We ran DFT (r2SCAN) on orthorhombic LaNiSn2(131) in Cmcm, #63 (remark: on (131), next to La and Ni) and found that its CH4 dissociated-state energy with the fragments next to each other (r2SCAN meta-GGA) is 0.57 eV.
When the oxygen vacancy in monoclinic lanthanum tantalate in P21/c, #14 is calculated with the study of a defect in HSE06 (with r2SCAN's lattice and size correction), the HSE06 donor charge transition level below the conduction band minimum is 0.71 eV and the deepest defect level from the nearest band edge (HSE06) is 1.04 eV.
When rhombohedral lead hafnate in R-3, #148 is calculated with hybrid DFT (HSE06), the formation energy per atom is -2.57 eV/atom.
We ran r2SCAN+rVV10 on trigonal Mg2Ga4O2S5Cl2 in P-3m1, #164 and found that its ρ_calc is 3.51 g/cm3, its energy relative to competing phases is 79 meV atom⁻¹ and its cohesive energy is 4.09 eV/atom.
We ran r2SCAN+rVV10 on tetragonal CsMgP in P4/nmm, #129 and found that its net spin moment is 0.00 Bohr magnetons per atom.
We ran DFT (r2SCAN) on tetragonal Ir3PtP2(101) in I41md, #109 and found that its surface energy is 1.69 J/m^2.
When MgSn3O7 in Cc is calculated with the study of doping limits (r2SCAN, against HSE06's band edges), the Fermi-level limit for hole doping, measured upward from the top of the valence band is 1.53 eV and the n-type doping limit below the conduction band minimum is -0.67 eV.
We ran the study of a defect (r2SCAN+rVV10, against HSE06's band edges) on interstitial H in Cd3ZnTe4 in I-42m and found that its E_f(defect) at EF = (EV + EC)/2 for the most favorable chemical potentials is 1.95 eV.
When K2CuAlAs2 in Ibam is calculated with hybrid DFT (HSE06), the calculated Eg (direct) is 1.51 eV and the calculated SOC-corrected band gap is 1.46 eV.
When monoclinic CsTa3W4SnSb2 in C2/m, #12 is calculated with r2SCAN+rVV10, the net spin moment is 0.00 Bohr magnetons per atom.
When cubic Y3AsS3(310) in I4132, #214 is calculated with DFT (r2SCAN), the surface energy is 0.71 J/m^2.
We ran DFT (r2SCAN) on orthorhombic ZrTaSi3S in Cmcm, #63 and found that its formation energy per atom is -0.80 eV/atom.